Computed values

Within DFT (PBEsol), NaLiCoSnO$_{4}$ [P2/m, no. 10] is found to have a D(E) averaged from about 0.4 eV below to about 0.4 eV above E$_{F}$ of 0.368 states/eV per atom, a degree of spin polarisation around E$_{F}$ of -82.34 %, a Hill-averaged shear modulus G$_{H}$ of 49.77 GPa, an aggregate Young's modulus Y (VRH) of 128.3 GPa, a highest Γ-point phonon frequency of the simulation cell of 520.7 1/cm and a maximum local spin moment of 2.526 Bohr magnetons.